DFT results

Q: What does HSE06 give for In3BP3As (space group R3m, No. 160)?
A: The calculated band gap is 0.0 eV.

Task: estimate the r²SCAN result for In2NP (space group P3m1, No. 156) (under an applied pressure of 1.5 GPa).
Answer: cell parameter a 3.823 Å, lattice parameter c 18.97 Å, density ρ 5.700 g/cm^3, avg. NN distance rNN 2.277 Å, smallest first-neighbour distance of nitrogen 2.149 Å and d_max from N to its first coordination shell 2.279 Å

Task: estimate the PBEsol result for ordered AlP0.6As0.4 (space group I-4m2, No. 119) (remark: without LO-TO splitting).
Answer: highest phonon wavenumber at q = 0 (without LO–TO splitting) 458 cm-1

Q: What does HSE06 give for SnHgAg2S2Te2 (space group C2, No. 5)?
A: The formation enthalpy is -0.3 eV atom⁻¹.

Task: estimate the r²SCAN result for ordered InP0.875As0.125 (space group R3m, No. 160).
Answer: mean atomic volume 26 Å3/atom

Q: What does DSH give for AsSeCl (space group P3m1, No. 156)?
A: The calculated minimum direct energy gap is 1.966 eV.

Q: What does PBEsol give for SrPbS2 (space group P4/mmm)?
A: The density ρ is 5.717 g/cm^3, the avg. NN distance rNN is 2.961 Å, the cell parameter a is 4.195 Å, the lattice parameter c is 5.923 Å and the average nearest-neighbor distance at the 3-coordinate Pb site is 2.963 Å.

Task: estimate the PET-MAD-S 1.6 (machine-learned potential) result for PtPdCd2Ca (space group Cmcm, No. 63) (in the unit cell of CaMg2PdPt).
Answer: lowest zone-center optical phonon frequency (negative if imaginary) 22.88 cm-1

Task: estimate the LDA result for MoTiTa2P4 (space group P3m1, No. 156).
Answer: mean atomic volume 15 Å3/atom

Q: What does HSE06 give for Hf3SiO8 (space group I-42m, No. 121)?
A: The calculated band gap is 6.3 eV.

Task: estimate the r2SCAN+D3(BJ)-ATM+SOC result for Ti2GeSi3 (space group P4/nmm).
Answer: formation enthalpy -0.3 eV atom⁻¹

Task: estimate the r²SCAN result for CsRbTlInO4 (space group P2/m).
Answer: mean atomic volume 17 Å3/atom